First-principles data

With r2SCAN ΔSCF on r2SCAN+rVV10 geometries, we obtain for a C atom (in CH3Cl2Si; bonded to 3 H and Si) of reacted SiMeCl3 (split into CH3Cl2Si (on Si) and Cl (on Si)) on clean (100) surface of silicon with p(2×2) ordering of buckled dimers (coverage 0.85 per nm²) (remark: not checked against measurements; other products may be lower) a core-level C 1s binding-energy shift (relative to C bonded to 3 H and Si in gaseous SiMeCl3) of -1.47 eV, an initial-state part of the C 1s shift (relative to C bonded to 3 H and Si in gaseous SiMeCl3) of 0.07 eV and a final-state (screening) part of the C 1s shift (relative to C bonded to 3 H and Si in gaseous SiMeCl3) of -1.54 eV.
Calculations on intact adsorbed AlHMe2 on bare NiAl(110) surface (coverage 1.08 per nm²) with r2SCAN on r2SCAN+rVV10 geometries (remark: partly dissociated, with a bond stretched by over 18%) yield a work function after adsorption of 4.70 eV.
Calculations on MoO2Cl2 adsorbed on a full inhibitor layer of chlorotrimethylsilane (bound by SiMe3Cl → SiC3H9* + Cl*; 2.0 per nm²) on Mo(110) (clean surface) (1.54 nm² cell, gas at 10 Pa) with transition-state theory on rev-vdW-DF2//r2SCAN+rVV10 (remark: not checked against measurements; the inhibitors move aside, over an unknown barrier; with estimated vibrations) yield a log10 of the equilibrium site occupancy (fraction of sites) by the intact molecule at 400 °C, neglecting reactions of 0.0.
With r2SCAN ΔSCF on HSE06 geometries, we obtain for a Si atom (bonded to 3 O at 1.68 to 1.70 Å and 1 Hf at 2.75 Å; 1.8 Å from the defect's centre; 0.7 Å into the amorphous SiO2 from the interface) at an O vacancy (charge -1; spin moment 1 μB; 0.5 Å into the monoclinic HfO2 from the interface) in a stack of monoclinic HfO<sub>2</sub>(001) slab supported on non-crystalline SiO<sub>2</sub> (remark: atoms' shifts narrowly missed their lab check; one small model of the interface; the mean of any spin-split line; the frozen core made Si's shifts 12% too large in test molecules) a Si 2p core-level shift with respect to the mean binding energy in the interior of a-SiO<sub>2</sub> without the defect of -2.68 eV.
With PBEsol ΔSCF on r2SCAN+rVV10 geometries, we obtain for an O atom (in C5H7O2; bonded to C, and to Hf of the surface; accepting an H bond from O; one of 2 alike) of reacted acetylacetone (enol) (split into C5H7O2 (on Hf) and H (on O)) on monoclinic HfO<sub>2</sub>(-111) hydroxylated to 2.3 bridged and 2.3 terminal OH groups/nm² (coverage 0.76 per nm²) (remark: not checked against measurements; other products may be lower) a ΔE<sub>B</sub>(O 1s) vs. C-bound O in Hacac(g) of -0.52 eV.
Calculations on a Ni interstitial in orthorhombic Al<sub>3</sub>Ni intermetallic [Pnma] with DFT-r2SCAN (remark: not checked against measurements) yield an activation volume of migration along the c axis of 2.5 Å3, a ν* (Vineyard), ∥ c of 16 THz and a magnitude of the imaginary frequency at the saddle point along c of 2.9 THz.
Calculations on an O atom (neighbours In at 2.11 Å (which has 5 O), In at 2.18 Å (6 O), In at 2.18 Å (6 O), In at 2.46 Å (6 O)) in amorphous In-Ga-Zn oxide (In:Ga:Zn = 2:1:2) (defect-free, quenched sample 2, 1 eV broadening, energy scale calibrated to ZnO's measured peak) with r2SCAN with a full core hole (remark: such values missed their lab check; a learned potential made the glass) yield a photon energy at which the O K-edge absorption cross section first reaches 0.25 Mb of 531.57 eV, a centroid energy of the O K-edge absorption spectrum between 528 and 548 eV of 538.02 eV, an E<sub>peak</sub> (O K-edge XAS, peak 1 of 2) of 533.5 eV and an energy position of oxygen K-edge XANES peak 2 of 2 of 537.5 eV.
Calculations on tetragonal (P42/nmc) ZrO2 with Al on 6.25% of the cation sites, Gd on 6.25% of the cation sites and compensating vacancies on 3.12% of the O sites (stress-free, one quasi-random Zr28Al2Gd2O62 cell) with r2SCAN+rVV10 (remark: not checked against measurements) yield a mean high-frequency relative permittivity of 4.93.
With RPBE on r2SCAN geometries, we obtain for a Co-for-C substitution in orthorhombic molybdenum carbide (Mo<sub>2</sub>C) [Pbcn] (remark: not checked against measurements) a Co impurity formation energy, referenced to bulk Co and diamond of 3.87 eV.
Calculations on the etch step *Pt + *O → PtO(g) (the Pt is an adatom, and takes O from the terrace) on Pt(111) with its terrace covered by 0.9 O per nm² (1.07 nm² cell) with r2SCAN+rVV10 (remark: its electronic state is in doubt) yield a QTAIM charge of the reacting O atom in the transition state of -0.74 e.
With CCSD(T)//ωB97X-D3(BJ), we obtain for gas-phase silyl group transfer between SiH<sub>2</sub>I<sub>2</sub> and Si<sub>2</sub>H<sub>6</sub> producing SiH<sub>3</sub>SiHI<sub>2</sub> and SiH<sub>4</sub> (remark: not checked against measurements) an enthalpy change of the reaction at 298 K of -10.4 kJ/mol.
With rev-vdW-DF2, we obtain for CH3C(CH3)NC(CH3)(O)O adsorbed on Cu(111) a shortest O–Cu bond length between adsorbate and surface of 1.96 Å, a longest intra-adsorbate C-C bond length of 1.53 Å, a longest C–N bond in the adsorbed species of 1.48 Å and a d(C–O) in the adsorbate of 1.42 Å.
With scalar-relativistic r2SCAN, we obtain for the P + Sb system (two neutral atoms in free space) (lowest electronic state found) a highest occupied molecular orbital energy at a separation of 1.3 Å of -4.60 eV, a highest occupied molecular orbital energy at a separation of 1.4 Å of -5.03 eV, a highest occupied molecular orbital energy at a separation of 1.5 Å of -5.45 eV, a highest occupied molecular orbital energy at a separation of 1.6 Å of -5.81 eV, a highest occupied molecular orbital energy at a separation of 1.8 Å of -6.33 eV and a highest occupied molecular orbital energy at a separation of 2 Å of -6.65 eV.
Calculations on the gas-phase silylation SiHCl3 + SiH4 → SiH3SiHCl2 + HCl with ωB97M-V//ωB97X-D3(BJ) yield an Eckart tunnelling factor κ at 100 °C for the highest TS of 1.9, an Eckart tunnelling factor κ at 200 °C for the highest TS of 1.5, an Eckart tunnelling factor κ at 300 °C for the highest TS of 1.3 and an Eckart tunnelling factor κ at 400 °C for the highest TS of 1.2.
Calculations on the reaction Si-O + HF → Si-F + H-O of one molecule with one Si-O bond in SiO<sub>2</sub> glass (at one 1.63 Å bond picked as typical, with the attacked Si bonded to 4 O, and the leaving O to 2 Si at an angle of 126° to the bond) with r2SCAN on r2SCAN+rVV10 geometries (remark: barely checked against measurements; a learned potential made the glass; probably about 0.2 eV too low, to judge by coupled cluster on molecules; the highest of 2 saddles) yield a relative TS energy ΔE<sub>TS</sub> (w.r.t. the gas-phase reactant and guest-free glass) of 1.10 eV and an activation energy E<sub>a</sub> from the lowest-energy pre-reaction state at the bond of 1.42 eV.
With TASK, we obtain for cubic MgAg<sub>2</sub>In intermetallic [Fm-3m] (remark: not checked against measurements; the lattice has imaginary phonons at 295 K in one or more functionals) a ρ₀λ product (constant mean free path approximation) of 12.2 ×10⁻¹⁶ Ω m².
With r2SCAN with HSE06 band edges, we obtain for Ru on Al's site in GaAl7N8 [Cm] (an ordered alloy, on the 4b site with 4 N neighbours at a mean 1.89 Å) (remark: less sure for a partly filled d or f shell; a charge may not be stable; an unsure finite-size correction; the host's gap may be too narrow) an ε(3+/2+) − E<sub>v</sub> of 0.28 eV and an E<sub>c</sub> − ε(3+/2+) of 4.95 eV.
Calculations on single Rh atom on free-standing ML 1H-MoS<sub>2</sub> with one empty S column with HSE06+rVV10 on r2SCAN+rVV10 geometries (remark: not checked against measurements) yield a trans-sheet penetration energy barrier measured from the as-landed position of 2.85 eV.
Calculations on H_i in a-In-Ga-Zn-O (In:Ga:Zn = 1:1:2) (charge +1, as a hydroxyl whose O is bonded to Zn at 2.14 Å, In at 2.18 Å, In at 2.37 Å, with the next O 2.61 Å from H) with DFT-r2SCAN (remark: a learned potential made the glass; this method's wavenumbers just missed their lab check) yield a harmonic O-H stretching frequency of 3726 cm-1, an O–H bond distance of 0.967 Å and a QTAIM charge of H of 0.57 e.
Calculations on electron-induced dipolar dissociation (DD) of an isolated Ta(NH<sub>2</sub>) molecule into Ta⁺ and [NH<sub>2</sub>]⁻ with CCSD(T)//ωB97X-D3(BJ) (remark: not checked against measurements; an atom's spin-orbit lowering may be too small) yield a thermochemical threshold E<sub>th</sub>(0 K) of 10.81 eV.
Calculations on a Ga atom (with a share of the trapped electrons; neighbours O at 1.92, 1.93 and 1.99 Å; nearest metal In at 2.96 Å; 1.58 Å from the defect) at an O vacancy (charge 0; the missing O was bonded to 2 In and 1 Ga; nearest metals Ga at 1.6 Å, In at 1.9 Å, In at 2.6 Å, In at 3.5 Å and In at 3.7 Å) in amorphous In-Ga-Zn oxide (In:Ga:Zn = 3:1:1) with r2SCAN ΔSCF (remark: not checked against measurements; a learned potential made the glass; it may ionize in a larger cell) yield a Ga 2p XPS binding energy shift vs. the mean over Ga atoms in the defect-free film of -0.43 eV.
With rev-vdW-DF2//r2SCAN+rVV10, we obtain for the reaction GaCl(g) → GaCl* (adsorption of a growth species) on bare InP(110) (1.47 nm² cell) (remark: not checked against measurements) an adsorption energy (negative if bound) of -1.30 eV.
Calculations on the removal of one surface atom as GeF2(g) on initially clean Ge(100)-p(2×2) with buckled dimers after adsorption of 1.6 HF molecules per nm² (1.28 nm² cell) with RPBE//r2SCAN+rVV10 (remark: not checked against measurements; an upper bound) yield a minimum removal energy over the sites sampled, any ligands coming from the surface of 2.10 eV.
Calculations on decomposition of adsorbed CHNH<sub>2</sub> to adsorbed NH<sub>2</sub> and adsorbed CH on Ni/Si-terminated NiSi(111) with RPBE//rev-vdW-DF2 yield an activation barrier relative to the adsorbed reactant of 0.68 eV.